When the Cl_O-N_O complex in baddeleyite (ZrO₂) (charge -1, spin 1/2, on the O site with 4 Zr at a mean 2.21 Å and the O site with 3 Zr at a mean 2.09 Å, about C1 symmetry, nucleus: Zr with 7 O at 2.04 to 2.31 Å, 3.27 Å from the atom with the most spin) is calculated with r2SCAN on HSE06 geometries (remark: not checked against measurements), the ⁹¹Zr quadrupole coupling constant CQ is -20.1 MHz.